{"formula": "Mg2Cu3Si", "sg": "P63/mmc", "case": "(10-10) surface, 8.6 Å film", "xc": "DFT (PBEsol)", "electronic density of states near the Fermi level (within about 0.2 eV) [states/eV per atom]": 0.318}